{"compound": "bare Ir(111)", "system": "surface Ir atom (bonded to 9 Ir, and to 2 C of the adsorbate; 0.1 Å above the adsorbate-free surface's top heavy atom; one of 2 alike) beside intact adsorbed pyridine, coverage 0.98 per nm²", "method": "PBEsol ΔSCF on r2SCAN+rVV10 geometries", "remark": "its lab check passed, but had no case like this", "binding energy E_b of the iridium 4f7/2 level with respect to the Fermi energy after calibration to one experimental line [eV]": 60.62, "iridium 4f7/2 core-electron binding energy shift (ΔCEBE) from the same level in the substrate [eV]": -0.19}